DFT results

| compound | symmetry | functional | remark | result |
|---|---|---|---|---|
| TiN(100) (Fm-3m)/ScNiSb(100) (F-43m) | - | r²SCAN+rVV10 | this method failed a lab check: work of separation | interfacial work of separation 1.76 J/m2 |
| Pd3Sn(100) (Pm-3m)/KMnF3(100) (Pm-3m) | - | r²SCAN+rVV10 with HSE06 band edges | this method failed a lab check: a barrier's change between two metals on one substrate | n-type Schottky barrier height 3.60 eV; p-type Schottky barrier height 1.48 eV |
| NiGe(001) (Pnma)/Ag2ZnSnS4(001) (I-42m) | - | r²SCAN+rVV10 | - | closest atomic contact across the interface 2.56 Å; potential step due to the interface dipole 0.189 eV |
| KCuO2(110) (Cmcm) on Si(110) (Fd-3m) | - | r²SCAN+rVV10 with HSE06 band edges | - | barrier height for holes going from the film to the substrate -1.94 eV; barrier height for electrons going from the substrate to the film -0.112 eV |
| 1L-CaI2/1L-ZrS2 | - | r²SCAN+rVV10 | - | binding energy per unit area 9.99 meV/Å^2; van der Waals gap 3.57 Å; interface dipole barrier -0.0892 eV |
| Na(110) (Im-3m)/Lu2WO6(001) (P2/c) | - | r²SCAN+rVV10 | - | closest atomic contact across the interface 2.25 Å; potential step due to the interface dipole -0.873 eV |
| Fm-3m Ag(111) on Fm-3m MnS(100) | - | r²SCAN+rVV10 | - | closest atomic contact across the interface 2.77 Å; potential step due to the interface dipole 0.581 eV |
| Ti6N | P-31m | r²SCAN+rVV10 | - | W_ad on sapphire(0001) (r²SCAN+rVV10) 3.45 J/m2 |
| ZrN(100) (Fm-3m)/AlGaN2(010) (Pmc2_1) [wurtzite (10-10)] | - | r²SCAN+rVV10 | - | closest atomic contact across the interface 2.23 Å; potential step due to the interface dipole -2.11 eV |
| SnO on Bi2Te2S | - | r²SCAN+rVV10 with HSE06 band edges | - | barrier height for electrons going from the bottom layer to the top layer 2.69 eV |
| W/CdTe(110) metal-semiconductor junction | - | r2SCAN meta-GGA | - | energy per unit interface area 2.09 J/m2 |
| Ga(001) (Cmce)/HfC(100) (Fm-3m) | - | r²SCAN+rVV10 | - | interfacial work of separation 1.79 J/m2; closest atomic contact across the interface 2.01 Å; contact potential difference Φ(film) − Φ(substrate) 0.0745 eV |
| Sc2C(0001) (P-3m1)/LaPt2(111) (Fd-3m) | - | r²SCAN+rVV10 | - | interfacial work of separation 2.79 J/m2; closest atomic contact across the interface 2.84 Å; contact potential difference Φ(film) − Φ(substrate) 0.542 eV |
| α-quartz-type gallium orthoarsenate | - | r2SCAN meta-GGA | - | modulus of rigidity 23 GPa; E-modulus 57 GPa |
| CdS(110) (F-43m) on MoSe2(0001) (P6_3/mmc) | - | r²SCAN+rVV10 with HSE06 band edges | - | barrier height for holes going from the film to the substrate -1.05 eV; barrier height for electrons going from the substrate to the film -0.344 eV |
| Cu(111) (Fm-3m)/SrMg2Sb2(0001) (P-3m1), fit 2 | - | r²SCAN+rVV10 with HSE06 band edges | this method failed a lab check: a barrier's change between two metals on one substrate | n-type Schottky barrier height 0.376 eV; p-type Schottky barrier height 0.919 eV |
| Hf(0001) (P6_3/mmc)/BaO2(001) (I4/mmm) | - | r²SCAN+rVV10 with HSE06 band edges | this method failed a lab check: a barrier's change between two metals on one substrate | n-type Schottky barrier height 1.14 eV; p-type Schottky barrier height 2.71 eV |
| Al(100) (Fm-3m)/ScF3(100) (Pm-3m) | - | r²SCAN+rVV10 with HSE06 band edges | this method failed a lab check: a barrier's change between two metals on one substrate | n-type Schottky barrier height 1.46 eV; p-type Schottky barrier height 7.34 eV |
| TaC(100) (Fm-3m)/AgAlTe2(103) (I-42d) | - | r²SCAN+rVV10 | this method failed a lab check: work of separation | interfacial work of separation 0.788 J/m2 |
| LaGa2(10-11) (P6/mmm)/AgScO2(0001) (R-3m) | - | r²SCAN+rVV10 with HSE06 band edges | this method failed a lab check: a barrier's change between two metals on one substrate | n-type Schottky barrier height 0.277 eV; p-type Schottky barrier height 3.24 eV |
| Ta2C(10-10) (P-3m1)/Ga2O3(10-11) (R-3c) | - | r²SCAN+rVV10 with HSE06 band edges | this method failed a lab check: a barrier's change between two metals on one substrate | n-type Schottky barrier height 0.348 eV; p-type Schottky barrier height 4.29 eV |
| TiSi2(111) (Fddd)/Ti6O(10-10) (P-31c), fit 2 | - | r²SCAN+rVV10 | - | interfacial work of separation 4.10 J/m2; closest atomic contact across the interface 2.45 Å; contact potential difference Φ(film) − Φ(substrate) 1.35 eV |
| Pbca HfO2(011) on Fm-3m ZrO2(110) | - | r²SCAN+rVV10 with HSE06 band edges | - | barrier height for holes going from the film to the substrate -0.390 eV; barrier height for electrons going from the substrate to the film 0.625 eV |
| Cd0.875Mg0.125S/MgS on Cd0.875Mg0.125S(001) | - | HSE06+SOC | - | barrier height for electrons going from the first layer to the second layer 1.32 eV; barrier height for holes going from the first layer to the second layer 0.662 eV; calculated energy gap of the first layer 2.35 eV; calculated energy gap of the second layer 4.33 eV |
| La2O3(110) (Ia-3) on Sb2Se3(100) (Pnma) | - | r²SCAN+rVV10 with HSE06 band edges | - | barrier height for holes going from the film to the substrate -1.60 eV; barrier height for electrons going from the substrate to the film 1.97 eV |
| 1L-MoSeS/1L-MoS2 | - | r²SCAN+rVV10 | - | binding energy per unit area 17.6 meV/Å^2; van der Waals gap 3.39 Å; interface dipole barrier 0.00611 eV |
| Cr(110) on fluorite-type BaF2(110) | - | r²SCAN+rVV10 | - | interlayer distance at the interface 2.25 Å |
| PtGe(011) (Pnma)/Ta2O5(100) (C2/c) | - | r²SCAN+rVV10 | - | closest atomic contact across the interface 1.88 Å; potential step due to the interface dipole 0.201 eV |
| Cu(111) (Fm-3m)/PrBr3(10-10) (P6_3/m) | - | r²SCAN+rVV10 | - | closest atomic contact across the interface 2.62 Å; potential step due to the interface dipole 0.692 eV |
| LaSn3(100) (Pm-3m)/Zr2Si(001) (I4/mcm) | - | r²SCAN+rVV10 | - | interfacial work of separation 3.05 J/m2; closest atomic contact across the interface 2.93 Å; contact potential difference Φ(film) − Φ(substrate) 0.420 eV |
| SiC(110) (F-43m) on NaHF2(11-20) (R-3m) | - | r²SCAN+rVV10 with HSE06 band edges | - | barrier height for holes going from the film to the substrate 5.54 eV; barrier height for electrons going from the substrate to the film -1.65 eV |
| P4/nmm CaHCl(001) on P4/nmm CaHBr(001) | - | r²SCAN+rVV10 | - | interfacial work of separation 0.375 J/m2; closest atomic contact across the interface 3.41 Å; potential step due to the interface dipole 0.286 eV |